First-principles data

Within DFT-r2SCAN, Zr6MnSn2 (space group P-62m) (at 2 GPa) is found to have a volume per atom of 21.1 Å3/atom.
Within DFT-PBEsol, V₆SnSb (space group Pm3̄, cubic) is found to have a volume per atom of 14.6 Å3/atom.
Ga₄AlInN₆ (space group Cmmm, orthorhombic) (-0.8% [001] uniaxial strain) was studied in DFT-PBEsol, where its volume per atom equals 9.8 Å3/atom.
Co₃Ni₃Ge₂Si₄ (space group Pm, monoclinic) (external pressure of 4 GPa) was studied in DFT-PBEsol, where its volume per atom equals 11.5 Å3/atom.